Formula	Symmetry	Theory	Result
BaLa<sub>2</sub>S<sub>4</sub>	Cmcm, #63	r2SCAN + spin-orbit coupling	valence-band spin splitting 0.00 meV; valence-band spin-splitting coefficient α 0.00 eV Å; energy separation of the spin-split conduction bands 0.00 meV; CB spin-splitting coefficient α 0.00 eV Å
LaAu<sub>4</sub>Ga	Cmcm, #63	r2SCAN	La 5d electron count per atom (filled states) 2.2; E<sub>F</sub>-referenced center of mass of the occupied La 5d partial DOS -3.12 eV; La 4f electron count per atom (filled states) 0.2; E<sub>F</sub>-referenced center of mass of the occupied La 4f partial DOS -2.60 eV; Au 5d electron count per atom (filled states) 9.6; E<sub>F</sub>-referenced center of mass of the occupied Au 5d partial DOS -4.63 eV
ordered Hf<sub>0.5</sub>Zr<sub>1.5</sub>Cu	P4/mmm, #123	r2SCAN	ε<sub>2</sub> at 3 eV excluding the intraband (Drude) term 12; ε<sub>2</sub> at 5 eV excluding the intraband (Drude) term 9.5
SrVO3	P-1	r2SCAN+U shifted to the HSE06 gap	direct absorption edge (α = 1 μm⁻¹) 3.34 eV; calculated absorption onset relative to the band gap 0.08 eV; direct absorption edge (α = 10 μm⁻¹) 5.36 eV; direct contribution to the absorption coefficient at 589 nm 0.00 per μm; theoretical maximum power conversion efficiency of a 0.5 μm thick solar cell from direct absorption 1.7 %
LaAu<sub>2</sub>Zn<sub>5</sub>	Immm, #71	r2SCAN	absorption cross section per particle volume (C<sub>abs</sub>/V) for a small sphere immersed in water, 400 to 700 nm 19 μm²/μm³; absorption cross section per particle volume (C<sub>abs</sub>/V) for a small sphere immersed in water, 700 to 1350 nm 3.8 μm²/μm³
BaMgIrAl2	P4/mmm	r2SCAN	atomic volume 23.7 A^3/atom
YRuPd<sub>2</sub>Ga<sub>4</sub>	R-3m, #166	r2SCAN	second-order elastic constant C<sub>11</sub> 227 GPa; second-order elastic constant C<sub>12</sub> 109 GPa; second-order elastic constant C<sub>13</sub> 73.5 GPa; second-order elastic constant C<sub>33</sub> 140 GPa; second-order elastic constant C<sub>44</sub> 54.8 GPa; second-order elastic constant C<sub>14</sub> -29.9 GPa
CaBi2Ta2O9	C2/m	r2SCAN	bulk modulus B 84 GPa